DFT results

interstitial hydrogen in amorphous indium gallium magnesium oxide (In:Ga:Mg = 1:1:1), 154-atom sample no. 3 by r2SCAN + transition-state theory (remark: a learned potential made the glass; not checked against measurements) => ratio of the proton's diffusivity to the deuteron's (at 100 °C) 2.3, ratio of the proton's diffusivity to the deuteron's (at 200 °C) 1.9, ratio of the proton's diffusivity to the deuteron's (at 300 °C) 1.7, ratio of the proton's diffusivity to the deuteron's (at 400 °C) 1.6